We ran PBE0-D3(BJ)/SMD//B3LYP-D4 with no outer waters and a literature proton hydration energy on the dissociation step [Pd(CH3N5)(OH)(H2O)2]⁺ = [Pd(CH2N5)(OH)(H2O)2] + H⁺ (aqueous) (ligand, in any protonation state: 5-aminotetrazolate) (remark: the same calculation in ωB97M-V/SMD missed its lab check; the method's mean absolute error on like measurements is 4.1 log units) and found that its acid ionization constant (pK_a) at 25 °C is 4.8.

When Cr on Si's site in Si2CN4 in Aea2 is calculated with r2SCAN meta-GGA, the distance between Cr and its nearest neighbor N in the -1 charge state is 1.93 Å, the distance of the Cr atom from the lattice site, charge -1 is 0.25 Å, the distance between Cr and its nearest neighbor N in the -2 charge state is 1.99 Å and the distance of the Cr atom from the lattice site, charge -2 is 0.31 Å.